Calculated properties

According to r2SCAN+D3(BJ), HfOI2 (space group Cm) has a maximum zone-centre phonon frequency ω$_{max}$ of the modelled cell of 465.6 cm^-1. At the LDA level, In$_{2}$TlSc$_{3}$Te$_{6}$ (space group C2/m, #12) shows a maximum zone-centre phonon frequency ω$_{max}$ of the modelled cell of 245.3 cm^-1. At the r2SCAN+D4 level, InTl$_{2}$Cs$_{3}$O$_{6}$ (space group C2/m, #12) shows a maximum zone-centre phonon frequency ω$_{max}$ of the modelled cell of 443.5 cm^-1 and a mixing energy relative to CsTlO$_{2}$ and CsInO$_{2}$ in the R-3m structure of 0.286 meV per atom. According to PBEsol, rock-salt GaN (space group Fm-3m) has a maximum zone-centre phonon frequency ω$_{max}$ of the modelled cell of 566.7 cm^-1. According to PBEsol, ZrK$_{2}$ClI$_{3}$Br$_{2}$ (space group Cm, #8) has a maximum zone-centre phonon frequency ω$_{max}$ of the modelled cell of 293.1 cm^-1. At the MACE-MPA-0+D3(BJ) (machine-learned potential) level, CuBO$_{2}$ (space group C2/c, #15) shows a maximum zone-centre phonon frequency ω$_{max}$ of the modelled cell of 1035 cm^-1. According to r2SCAN, NbMg$_{3}$SbO$_{8}$ (space group R3m, #160) has a maximum zone-centre phonon frequency ω$_{max}$ of the modelled cell of 862.5 cm^-1 and a mixing energy relative to Mg$_{3}$Sb$_{2}$O$_{8}$ and Mg$_{3}$Nb$_{2}$O$_{8}$ in the R-3m structure of -0.784 meV per atom. According to SevenNet-0 (machine-learned potential), K$_{3}$RbBr$_{4}$F$_{4}$ (space group Amm2, #38) has a maximum zone-centre phonon frequency ω$_{max}$ of the modelled cell of 303.9 cm^-1 and a mixing energy relative to KBrF and RbBrF in the I4/mmm structure of 3.061 meV per atom. According to MACE-MPA-0 (machine-learned potential), Ni$_{2}$PdCu (space group P2/m, #10) has a maximum zone-centre phonon frequency ω$_{max}$ of the modelled cell of 279.6 cm^-1 and a mixing energy relative to PdNi and CuNi in the R-3m structure of -2.351 meV per atom. According to PBEsol, LiCu2VSe2S2 (space group P2) has a maximum zone-centre phonon frequency ω$_{max}$ of the modelled cell of 464.9 cm^-1, a mixing energy relative to LiCu$_{2}$VSe$_{4}$ and LiCu$_{2}$VS$_{4}$ in the P-42m structure of -2.831 meV per atom, a Voigt–Reuss–Hill shear modulus of 12.58 GPa, a VRH Young's modulus of 32.62 GPa, an isotropic Poisson ratio (VRH) of 0.296 and a polycrystalline longitudinal sound velocity of 3.345 km s⁻¹. According to r2SCAN, AuNaF$_{4}$ (space group I4/mcm, #140) has a maximum zone-centre phonon frequency ω$_{max}$ of the modelled cell of 579.6 cm^-1. According to PBEsol, InBr (space group Cmcm) has a maximum zone-centre phonon frequency ω$_{max}$ of the modelled cell of 99.69 cm^-1. According to HSE06, HgMgSiGeP$_{4}$ (space group I-4, #82) has a maximum zone-centre phonon frequency ω$_{max}$ of the modelled cell of 480.6 cm^-1 and a mixing energy relative to MgHgSi$_{2}$P$_{4}$ and MgHgGe$_{2}$P$_{4}$ in the I-4 structure of -0.113 meV per atom. According to PET-OMat-S (machine-learned potential), Ba$_{4}$SiGeTe$_{8}$ (space group Pm, #6) has a maximum zone-centre phonon frequency ω$_{max}$ of the modelled cell of 345.4 cm^-1 and a mixing energy relative to Ba$_{2}$SiTe$_{4}$ and Ba$_{2}$GeTe$_{4}$ in the P21/m structure of 0.326 meV per atom. According to PET-OMat-S (machine-learned potential), PtCo$_{2}$ (space group P-3m1, #164) has a maximum zone-centre phonon frequency ω$_{max}$ of the modelled cell of 285.7 cm^-1. According to HSE06, HfCs$_{2}$Cl$_{4}$Br$_{2}$ (space group I4/mmm, #139) has a maximum zone-centre phonon frequency ω$_{max}$ of the modelled cell of 307.8 cm^-1. At the PET-OMAD-S (machine-learned potential) level, GaIn$_{2}$BP$_{4}$ (space group Pmm2, #25) shows a maximum zone-centre phonon frequency ω$_{max}$ of the modelled cell of 627.5 cm^-1. At the r2SCAN level, AlCsC$_{2}$S$_{5}$O (space group P1, #1) shows a maximum zone-centre phonon frequency ω$_{max}$ of the modelled cell of 1329 cm^-1 and a mixing energy relative to CsAlC$_{2}$O$_{6}$ and CsAlC$_{2}$S$_{6}$ in the R-3 structure of 38.98 meV per atom. According to HSE06, VCu$_{2}$LiSe$_{3}$S (space group Cm, #8) has a maximum zone-centre phonon frequency ω$_{max}$ of the modelled cell of 466.4 cm^-1 and a mixing energy relative to LiCu$_{2}$VSe$_{4}$ and LiCu$_{2}$VS$_{4}$ in the P-42m structure of -1.493 meV per atom. At the r2SCAN+D3(BJ)-ATM level, GaPdZrLi (space group I-4m2, #119) shows a maximum zone-centre phonon frequency ω$_{max}$ of the modelled cell of 410.1 cm^-1. At the PBEsol level, B4 MgS shows a maximum zone-centre phonon frequency ω$_{max}$ of the modelled cell of 343.8 cm^-1. According to PBEsol, ZrSi2C3 (space group Imm2) has a maximum zone-centre phonon frequency ω$_{max}$ of the modelled cell of 789.4 cm^-1. At the HSE03 level, VNbSc$_{2}$Si$_{2}$ (space group P-4m2, #115) (remark: doubtful) shows a maximum zone-centre phonon frequency ω$_{max}$ of the modelled cell of 356.1 cm^-1 and a maximum spin magnetic moment on a single atom of 1.370 Bohr magnetons. According to PBEsol, anatase-type SnO2 (space group I41/amd) has a maximum zone-centre phonon frequency ω$_{max}$ of the modelled cell of 720.5 cm^-1. At the PET-MAD-S 1.6 (machine-learned potential) level, Ru$_{2}$N (space group Pnnm, #58) shows a maximum zone-centre phonon frequency ω$_{max}$ of the modelled cell of 634.9 cm^-1. According to r2SCAN+D3(BJ), SnPtSe$_{4}$ (space group C2/m, #12) has a maximum zone-centre phonon frequency ω$_{max}$ of the modelled cell of 235.5 cm^-1. At the r2SCAN level, SiC (space group C2/m) shows a maximum zone-centre phonon frequency ω$_{max}$ of the modelled cell of 941.8 cm^-1. At the MACE-MPA-0 (machine-learned potential) level, SnMnTl$_{2}$Se$_{4}$ (space group I-42m, #121) (lattice fixed to that of Tl$_{2}$MnSnTe$_{4}$) shows a maximum zone-centre phonon frequency ω$_{max}$ of the modelled cell of 215.3 cm^-1. According to LDA, NiO (space group R-3m) (-3% uniaxial strain along [1-100]) has a maximum zone-centre phonon frequency ω$_{max}$ of the modelled cell of 436.8 cm^-1, a maximum spin magnetic moment on a single atom of 1.190 Bohr magnetons, a strain energy of 4.043 meV per atom and a σ$_{uniaxial}$ (tensile > 0) of -4.925 GPa. In experiments on unstrained NiO (rhombohedral, R-3m), the ordered moment is 2 μB (for Ni, neutron diffraction). According to MACE-MPA-0 (machine-learned potential), Cs2SrMnI4Br2 (space group I4/mmm) has a maximum zone-centre phonon frequency ω$_{max}$ of the modelled cell of 189.2 cm^-1. According to LDA, Al$_{2}$MgS$_{4}$ (space group P-42m, #111) has a maximum zone-centre phonon frequency ω$_{max}$ of the modelled cell of 490.1 cm^-1. According to HSE06, WS$_{3}$ (space group P4/nmm, #129) (remark: doubtful: it relaxed to a cell whose proportions differ from the given one's by over 8%) has a maximum zone-centre phonon frequency ω$_{max}$ of the modelled cell of 557.0 cm^-1.